Simulation summary

* Al-Sc compound Al3Sc in Pm-3m, Rh diffusion by exchange with a vacancy, on Al's site, paired with a vacancy of Al, rich limits set by the pure elements or spontaneous vacancies, ignoring other compounds: optB86b-vdW on r²SCAN geometries (remark: the same calculation in r2SCAN missed its lab check; diffusion in real samples may be far faster) Q with thermal equilibrium vacancies (Al-rich limit) 3.16 eV, Q with thermal equilibrium vacancies (Sc-rich limit) 2.52 eV
* AlMe2Cl adsorbed on bare β-Si3N4(0001), coverage 0.67 per nm², intact: r²SCAN+rVV10 (remark: not checked against measurements; counts from the monomer, though the vapour can be largely dimers; the surface is metastable, as it has a lower form; at best metastable, as a reacted form is lower in r2SCAN+rVV10) E_ads (negative for stable adsorption) -4.18 eV
* amorphous-phase InGaZnO4, O atom (bonded to 1 In, 1 Ga and 1 Zn; 3.99 Å from the defect) at an O vacancy (charge 0; the missing O was bonded to 2 Ga and 1 Zn; nearest metals In at 2.1 Å, Zn at 2.1 Å, Ga at 2.2 Å, Ga at 2.9 Å and In at 3.2 Å): LAK on r²SCAN geometries (remark: such values missed their lab check; a learned potential made the glass) ¹⁷O QCC (C_Q) 4.40 MHz
* single iridium adatom on two pseudomorphic layers of Pt on Ir(111): r²SCAN+rVV10 (remark: not checked against measurements; functionals disagree on its spin; the added element's arrangement is assumed) minimum activation energy for surface diffusion by hopping 0.184 eV